Computed values

At the r2SCAN+rVV10 level, BeGeAs2 in I-42d shows a LTC in the direction of easiest heat flow at room temperature from the phonon Boltzmann equation at the r2SCAN level of 47.68 W/(m K).
According to HSE06, AlSiSe in R-3m has a calculated energy band gap of 1.79 eV.
According to r2SCAN+U, Ca8Fe5Al3O20 in Pm has a magnetic moment per atom of 0.00 Bohr magnetons per atom.
At the r2SCAN+rVV10 level, Pd₄Li₃Sb in I4/mmm shows a ρ of 8.31 g/cm³, an E_compound − E_competing phases of 8 meV per atom, a cohesion energy of 3.70 eV atom⁻¹ and a total density of states (TDOS) at EF of 0.27 per eV per atom.
At the r2SCAN+rVV10 level, PtGeS in Pca2₁ shows a G of 88 GPa and a Young modulus of 222 GPa.
According to r²SCAN, a Cd₄MgSe₅(101̄0) slab in P3m1 has a surface formation energy of 0.36 J m⁻².
According to r2SCAN+rVV10, DyAlCO in P63mc has a ρ of 6.80 g/cm³ and an E_compound − E_competing phases of 23 meV per atom.
According to r²SCAN, CuKTe in P6₃/mmc has a high-frequency dielectric constant ε∞ of 6.52, a frequency of the softest optical mode at the Brillouin-zone center of 42 1/cm, a maximum phonon frequency ω_max at Γ (with NAC) of 190 1/cm, a lowest IR-active phonon frequency of 99 1/cm and a static birefringence Δn(0) of 0.775.
At the Boltzmann equation in r2SCAN level, Ca2LaAgF8 in I4/mmm shows a wave-like tunneling fraction of the lattice thermal conductivity at room temperature calculated with r2SCAN of 17.14 %, a ratio of κL in the most conductive direction to that in the least conductive at room temperature (Boltzmann transport, r²SCAN) of 1.07, a smallest eigenvalue of the κL tensor at room temperature (r2SCAN-BTE) of 2.72 W/(m K), a mean fractional phonon linewidth ⟨Γ/ω⟩ at room temperature from r²SCAN of 5.0 % and a BTE-calculated mean phonon thermal conductivity κph at room temperature using the r²SCAN functional of 2.84 W/(m K).
According to r²SCAN, SnCu₂Te₃ in Imm2 has a width of the photon-energy interval showing hyperbolic behaviour of 0.00 eV, a chroma in the L*a*b* color space of 6, a L* value of 64.8, a colour coordinate a* of -2, a b* of -5 and a flat-surface absorptance averaged over the solar spectrum of 63 %.
According to HSE06, on the structure from r2SCAN+U+rVV10, of the electrons alone, at long wavelengths, WMn₃O₆ in R3̄ has an optical anisotropy Δn of 0.023 and a n of 2.186.
According to Boltzmann equation in r2SCAN, with Ge's mass set to 28.1, ZnNa₂GeO₄ in Pc (temperature: 300, grain: 20, mass of: Ge, mass: 28.1) has a r2SCAN Boltzmann-transport lattice thermal conductivity κ_lat at room temperature, averaged over x, y and z, with the mass of one element artificially changed of 6.36 W/(m K), a r2SCAN Boltzmann-transport lattice thermal conductivity κl along the best-conducting direction at room temperature after mass substitution on one element of 7.62 W/(m K), a r2SCAN BTE phonon thermal conductivity κph in the direction of poorest heat conduction at room temperature, with one element assigned a different mass of 5.07 W/(m K), a ratio of maximum to minimum directional lattice thermal conductivity at room temperature from the Boltzmann transport equation with r2SCAN and an altered atomic mass for one element of 1.50, a direction-averaged κL at room temperature without isotope scattering (r2SCAN phonon BTE, modified atomic mass for one element) of 6.40 W/(m K) and a mean relative phonon linewidth at room temperature (BTE, r2SCAN, one element's mass changed) of 2.40 %.
According to r2SCANh, InGaN2 in I-42d has a magnetic moment per atom of 0.00 Bohr magnetons per atom.
At the HSE06 fit to orders level, Cr₂SiO₄ in Fddd (transition: Néel) shows a mean-field Néel temperature T_N from HSE06 energy mapping of 803 K, a Weiss temperature θ from exchange constants fitted to HSE06 spin-configuration energies of -848 K, a HSE06 spin-wave bandwidth from exchange constants fitted to magnetic orderings of 49 meV and a spin-wave speed c from a spin model fitted to HSE06 energies of magnetic orderings of 17.0 km s⁻¹.
According to HSE06, with r2SCAN's spin-orbit correction, pyrite-type PtN₂ has a calculated band gap energy Eg of the photodiode material of 2.44 eV.
At the r²SCAN level, Zr₅KS₈ in C2/m shows a formation energy of -1.83 eV atom⁻¹.
At the Boltzmann equation in r2SCAN+U level, Mn₂BaSi₂O₇ in C2/c shows a coherence fraction κC/κL at room temperature (r2SCAN+U, BTE) of 34.14 % and a mode-averaged phonon linewidth normalized by frequency at room temperature in r2SCAN with a Hubbard U correction of 3.8 %.
At the strained cells' levels (r2SCAN, without spin-orbit coupling) level, AgPN₂ in I4̄2d (temperature: 900, bands: hse06, carriers: holes, doping: 19) shows a valence-band deformation potential of 1.8 eV.
According to r²SCAN, GaTa₃Si in Cmmm has a cell volume per atom of 16.0 Å^3/atom.
At the r2SCAN+rVV10 level, PtZn₂O₄ in Imma shows a formation energy of -1.26 eV atom⁻¹.
At the Boltzmann equation in r2SCAN level, TaLiTeO₆ in R3 shows a coherence fraction κC/(κP + κC) at room temperature from r2SCAN BTE calculations of 2.32 %, a ratio of κL in the most conductive direction to that in the least conductive at room temperature (Boltzmann transport, r²SCAN) of 1.43, a smallest eigenvalue of the κL tensor at room temperature (r2SCAN-BTE) of 11.99 W/(m K), a mean ratio of phonon line width to phonon frequency at room temperature (DFT-BTE, r2SCAN) of 1.53 % and an average κL (r2SCAN, 300 K) of 13.7 W/(m K).
At the r2SCAN+rVV10 level, Cd₂GeTe₄ in I4̄ shows a LTC in the direction of easiest heat flow at room temperature from the phonon Boltzmann equation at the r2SCAN level of 3.15 W/(m K).
At the Meep, on r2SCAN level, BiLaSr in I4/mmm shows a photomask dense-line image contrast of 93.7 % and a mask-induced best-focus difference between two pitches of 13.1 nm.
According to HSEsol, wurtzite BeO in P6₃mc has a calculated smallest valence-to-conduction band separation at the same k-point of 9.68 eV, a ρ of 3.09 g/cm³ and an E_compound − E_competing phases of -2945 meV per atom. Experiment gives BeO (P63mc) a band gap of 10.6 eV and a density of 3.02 g/cm³ (theoretical density).
At the r2SCANh, of the electrons alone, at long wavelengths level, SnAlCuSe₄ in I4̄ shows an optical anisotropy Δn of 0.063 and a n of 2.700.
According to r2SCAN+rVV10, SnH₆S₂Cl₆ in P2₁3 has a calculated energy band gap of 3.00 eV.
According to r²SCAN, Pt₄Na₂Sb₃ in Cmce has a ρ of 10.79 g/cm³, an E_compound − E_competing phases of 53 meV per atom, a cohesion energy of 4.08 eV atom⁻¹ and a total density of states (TDOS) at EF of 0.39 per eV per atom.
At the Boltzmann equation in r2SCAN level, Ga₂MgTe₂Se₂ in C2 shows a coherence fraction κC/(κP + κC) at room temperature from r2SCAN BTE calculations of 1.00 %, a ratio of κL in the most conductive direction to that in the least conductive at room temperature (Boltzmann transport, r²SCAN) of 1.35, a smallest eigenvalue of the κL tensor at room temperature (r2SCAN-BTE) of 4.50 W/(m K), a mean ratio of phonon line width to phonon frequency at room temperature (DFT-BTE, r2SCAN) of 0.90 % and an average κL (r2SCAN, 300 K) of 5.21 W/(m K).
At the Ziman's formula (on r2SCAN's electron-phonon coupling, with PBEsol's spin-orbit correction) level, Hf₃GeN in Cmcm shows a temperature coefficient of the phonon-limited resistivity at room temperature of 0.383 % per K.
At the r²SCAN level, Ca4ZnO5 in I4/m shows a magnetic moment per atom of 0.00 Bohr magnetons per atom.
According to r2SCANh, Hg₂AgBS₄ in Pmn2₁ has a formation energy of -0.30 eV atom⁻¹.
According to r²SCAN, the (331) surface of Heusler Cu2TiIn in Fm-3m has a surface formation energy of 1.59 J m⁻².